Calculated properties

Formula & Symmetry & Functional & Average interband ε₂ between 800 and 2500 nm \\
\hline
La₂MgNi₃Sb₄ & P-4m2, #115 & DFT (r2SCAN) & 25 \\